Calculated properties

r²SCAN ΔSCF on r²SCAN+rVV10 geometries predicts that a Si atom (in C2H6ClO3Si; bonded to O, C and Cl, and to O of the surface) of the adsorbed product of the step O-SiMe2Cl* + O3 → O-SiMeCl(OOOMe)* (earlier: SiMe2Cl2 binds at O-H and loses Cl as HCl) on α-cristobalite SiO$_{2}$(101) with 4.9 Q³ silanols/nm² (adsorbed at a surface density of 0.61 × 10¹⁴ per cm²) (remark: its lab check passed, but had no case like this; the product may have lower forms) has an E$_{B}$(Si 2p3/2) (adsorbate-free surface E$_{vac}$ = 0, calibrated to one experimental line) of 108.20 eV, a Si 2p3/2 binding energy shift relative to the substrate peak of -0.45 eV, a Si 2p3/2 core-level shift excluding final-state screening, relative to the same line of the substrate of -0.21 eV and a Si 2p3/2 XPS shift due to final-state effects, measured from the substrate's own peak of -0.24 eV.

rev-vdW-DF2//r²SCAN+rVV10 gives the reaction Al(CH3)3(g) → Al(CH3)2* + CH3* (dissociative adsorption) at two atoms of one trimer (bare As and bare As) on clean InAs(111)B(2×2) slab (1.92 nm² surface cell) (remark: r2SCAN+rVV10 missed its lab check on barriers) an energy barrier measured from the adsorbed state of 1.23 eV, a relative energy of the transition state (zero = separated reactants) of 0.62 eV and an effective energy barrier (largest climb from any state to any later state on the path) of 1.23 eV.

PBEsol on HSE06 geometries gives a manganese substitutional on gallium neighboring an aluminum substitutional on gallium in α-gallium mononitride (charge 0, spin 2, about Cs symmetry, nucleus: Ga with 4 N at 1.94 to 1.98 Å, 3.16 Å from the atom with the most spin) a nuclear quadrupole coupling constant (NQCC) of gallium-69 of 7.71 MHz and a spin density integrated over the atom's Voronoi cell of 0.006 electrons.

HSE06 predicts that interstitial P in α-Al2O3 in R-3c (remark: a lower state may be missing; the guest may have taken a host atom's site; the host's gap may be too narrow; this method missed its lab check) has a (−/3−) CTL above the VBM of 6.11 eV and a (−/3−) CTL below the CBM of 2.01 eV.